- IrNaO4Rb3 [C2/c]: r2SCAN average net Bader charge per Rb atom 0.83 e, average net Bader charge per Na atom 0.86 e, average net Bader charge per Ir atom 1.31 e, average net Bader charge per O atom -1.17 e
- AlLa2MgO6 [R-3]: r2SCAN average net Bader charge per La atom 2.14 e, average net Bader charge per Mg atom 1.75 e, average net Bader charge per Al atom 2.59 e, average net Bader charge per O atom -1.44 e
- HfTiP2 [P-6m2]: r2SCAN average net Bader charge per Hf atom 1.76 e, average net Bader charge per Ti atom 1.52 e, average net Bader charge per P atom -1.64 e
- Bi5SeY6 [C2/m]: r2SCAN+rVV10 average net Bader charge per Y atom 1.71 e, average net Bader charge per Bi atom -1.74 e, average net Bader charge per Se atom -1.54 e
- BaSi2Sr [Pmc2_1]: r2SCAN average net Bader charge per Ba atom 1.08 e, average net Bader charge per Sr atom 1.30 e, average net Bader charge per Si atom -1.19 e
- ErK2Te4Tm [P2/m]: r2SCAN+rVV10 average net Bader charge per K atom 0.79 e, average net Bader charge per Er atom 1.81 e, average net Bader charge per Tm atom 1.82 e, average net Bader charge per Te atom -1.30 e
- Sc3SiSe [P21/m]: r2SCAN average net Bader charge per Sc atom 1.35 e, average net Bader charge per Si atom -2.43 e, average net Bader charge per Se atom -1.61 e
- FeLi4O12Po2Sb [P1]: r2SCAN average net Bader charge per Li atom 0.90 e, average net Bader charge per Fe atom 1.93 e, average net Bader charge per Sb atom 3.09 e, average net Bader charge per Po atom 2.96 e, average net Bader charge per O atom -1.21 e
- CZr3 [Immm]: r2SCAN average net Bader charge per Zr atom 0.83 e, average net Bader charge per C atom -2.49 e
- AgCa2N [R3m]: r2SCAN average net Bader charge per Ca atom 1.38 e, average net Bader charge per Ag atom -0.78 e, average net Bader charge per N atom -1.98 e
- CuNNi4 [C2/c]: r2SCAN average net Bader charge per Ni atom 0.28 e, average net Bader charge per Cu atom 0.04 e, average net Bader charge per N atom -1.14 e
- Ga6Ir5 [Immm]: r2SCAN average net Bader charge per Ir atom -0.97 e, average net Bader charge per Ga atom 0.81 e
- Al2GeLa2S8 [Cmc2_1]: r2SCAN average net Bader charge per La atom 2.01 e, average net Bader charge per Al atom 2.35 e, average net Bader charge per Ge atom 1.45 e, average net Bader charge per S atom -1.27 e
- LaRu3Si2 [P6/mmm]: r2SCAN average net Bader charge per La atom 1.53 e, average net Bader charge per Ru atom -0.90 e, average net Bader charge per Si atom 0.59 e
- Th3Si2 [P4/mbm]: r2SCAN average net Bader charge per Th atom 1.00 e, average net Bader charge per Si atom -1.50 e
- Al5O7(OH) [P63mc]: r2SCAN average net Bader charge per Al atom 2.59 e, average net Bader charge per O atom -1.70 e, average net Bader charge per H atom 0.66 e